With LAK ΔSCF on r2SCAN geometries, we obtain for an O atom (neighbours Ga at 1.90 Å (which has 4 O), Zn at 1.96 Å (3 O), Zn at 2.11 Å (5 O), In at 2.14 Å (5 O); 2.59 Å from the defect) at an O vacancy holding one H (charge +1; as H on metal; the missing O was bonded to 2 In and 2 Zn; nearest metals Zn at 2.0 Å, In at 2.1 Å, In at 2.4 Å, Zn at 2.6 Å and Zn at 3.1 Å) in amorphous In-Ga-Zn oxide (In:Ga:Zn = 3:1:1) (remark: not checked against measurements; a learned potential made the glass; without the cell's charged background, about 0.2 eV higher per unit of positive charge) a core-level O 1s binding-energy shift (relative to its element's mean in the defect-free film) of 1.08 eV. Calculations on an O atom (bonded to C, and to Al of the surface) of intact adsorbed benzaldehyde on a-Al<sub>2</sub>O<sub>3</sub> functionalized with OH at 7.2 groups/nm² (adsorbed at an areal density of 0.90/nm²) with r2SCAN ΔSCF on r2SCAN+rVV10 geometries (remark: not checked against measurements; one small patch, and a learned potential made the glass; the surface is metastable, as it has a lower form; less sure, as electrons probably drifted into a level that the hole pulls down) yield a core-level O 1s binding-energy shift (relative to O bonded to C in gaseous benzaldehyde) of 0.58 eV and a final-state (screening) part of the O 1s shift (relative to O bonded to C in gaseous benzaldehyde) of -0.97 eV. With r2SCAN ΔSCF, we obtain for an O atom (neighbours Ga at 1.86 Å (which has 4 O), Ga at 1.93 Å (3 O), Zn at 2.06 Å (5 O), In at 2.51 Å (5 O); 2.58 Å from the defect) at an O vacancy holding one H (charge +1; as H on metal; the missing O was bonded to 2 In, 1 Ga and 1 Zn; nearest metals Ga at 1.8 Å, Zn at 2.2 Å, In at 2.6 Å, In at 2.8 Å and Ga at 3.3 Å) in non-crystalline InGaZnO<sub>4</sub> formed by cooling at 270 kelvin per picosecond (remark: not checked against measurements; a learned potential made the glass; without the cell's charged background, about 0.2 eV higher per unit of positive charge) a core-level O 1s binding-energy shift (relative to its element's mean in the defect-free film) of 0.40 eV. With r2SCAN ΔSCF, we obtain for a nearest-neighbor O<sub>i</sub>–O<sub>i</sub> pair in 4H-silicon carbide (4H polytype, charge 0, on the C site with 4 Si at 1.88 to 1.90 Å, atom: O with 1 C at 1.40 Å and 1 Si at 1.74 Å, part of the defect) (remark: such values missed their lab check) a core-level O 1s binding-energy shift (relative to O on C's site at charge +2) of -2.63 eV, an initial-state part of the O 1s shift (relative to O on C's site at charge +2) of -3.41 eV and a final-state (screening) part of the O 1s shift (relative to O on C's site at charge +2) of 0.78 eV.